DFT results

Compound; Case; Method; Result
[Co(SO4)2(H2O)4]− in water; "octahedral, singlet, ligand bound by 2 sulfuryl O; ligand, in any protonation state: sulfate"; ωB97M-V/SMD//B3LYP-D4 with no outer waters; "HOMO energy -10.273 eV; LUMO energy (may be a diffuse state) -0.634 eV; continuum solvation energy -347.4 kJ/mol; dipole moment (about the center of mass) 0.02 D"
[GeF2(H2O)] in water; trigonal pyramidal, spin multiplicity 1; ωB97M-V/SMD//B3LYP-D4 with no outer waters; "HOMO energy -10.010 eV; LUMO energy (may be a diffuse state) 0.964 eV; continuum solvation energy -76.7 kJ/mol; dipole moment 6.65 D"
[Bi(SO4)2(H2O)6]− in water; "distorted dodecahedral, singlet, ligand bound by 2 sulfuryl O; ligand, in any protonation state: sulfate"; ωB97M-V/SMD//B3LYP-D4 with no outer waters; "HOMO energy -9.920 eV; LUMO energy (may be a diffuse state) 0.580 eV; continuum solvation energy -501.1 kJ/mol; dipole moment (about the center of mass) 30.48 D"
[In(C2H3O2)3(H2O)3] in water; "octahedral, singlet, ligand bound by 3 carboxyl O; ligand, in any protonation state: acetate"; ωB97M-V/SMD//B3LYP-D4 with no outer waters; "HOMO energy -10.474 eV; LUMO energy (may be a diffuse state) 0.385 eV; continuum solvation energy -109.9 kJ/mol; dipole moment 4.30 D"